First-principles data

ordered Ba0.5Sr0.5CaAg [C2/m], SL with (m, n) = (2, 2); r²SCAN; volume 35.7 Å³ per atom
MnPtNi6 [P4/mmm], SL with (m, n) = (1, 1); r²SCAN (remark: doubtful); shear modulus (Hill average) 97.17 GPa; Young's modulus (Hill average) 251.4 GPa; orbital moment of the most magnetic element 0.010 μB; Poisson's ratio (Hill average) 0.294; longitudinal speed of sound in a polycrystal 5.550 km/s; transverse speed of sound in a polycrystal 3.000 km/s
HfTaW2Si2 [Fmm2]; PET-OMat-S (machine-learned potential); bulk modulus 220 GPa
Fe4Co2SiGe [P-4m2], 1 + 1 superlattice; PET-OMat-S (machine-learned potential); volume 11.4 Å³ per atom
ordered Ba0.5Sr0.5Mg3Ag2 [Pmmm], SL with (m, n) = (1, 1); PET-OMat-S (machine-learned potential); formation energy -0.22 eV per atom
Co2Ni2In2BiSb [Pm], SL with (m, n) = (2, 2); GGA-PBEsol; formation energy -0.03 eV per atom
LiIr2Si [Fm-3m]; r²SCAN+rVV10; density of states within about 0.4 eV of the Fermi level 0.266 states/eV per atom
ordered Ta0.5Nb0.5Mo4 [P4/n], SL with (m, n) = (2, 2); SG4; volume 15.8 Å³ per atom